Computed values

melt-quenched amorphous Ge<sub>50</sub>Se<sub>20</sub>S<sub>30</sub> (at.%) by r²SCAN (remark: a learned potential made the glass) → static dielectric constant 19.9
melt-quenched amorphous Mo<sub>60</sub>Si<sub>40</sub> (at.%) by r²SCAN (remark: a learned potential made the glass) → density 7.778 g/cm³, mean coordination 12.2, mean bond length 2.767 Å, formation energy -0.114 eV/atom
melt-quenched amorphous Si<sub>0.78</sub>Zr<sub>0.22</sub>O<sub>1.43</sub>N<sub>0.38</sub> by r²SCAN with HSE06's shift (remark: a learned potential made the glass) → theoretical Tauc gap 4.61 eV, refractive index at 633 nm 1.769
amorphous As30Ge17Te44S9 by r²SCAN (remark: a learned potential made the glass) → static dielectric constant 18.5
amorphous Al60La40 oxide by r²SCAN+rVV10 (remark: a learned potential made the glass) → density 4.700 g/cm³, Young's modulus 105 GPa, mean coordination of the cations 5.47, mean bond length 2.174 Å, formation energy -3.48 eV/atom
melt-quenched amorphous Ge<sub>30</sub>Sb<sub>25</sub>Te<sub>45</sub> by r²SCAN+rVV10 (remark: a learned potential made the glass) → density 5.700 g/cm³, Young's modulus 28.4 GPa, mean coordination 2.96, mean bond length 2.763 Å, formation energy 0.0597 eV/atom
amorphous La70Hf30 oxide by r²SCAN (remark: a learned potential made the glass) → static dielectric constant 23.5
melt-quenched amorphous Ge<sub>19</sub>As<sub>27</sub>Te<sub>44.3</sub>Se<sub>9.7</sub> by HSE (remark: a learned potential made the glass) → theoretical gap without tail states 1.47 eV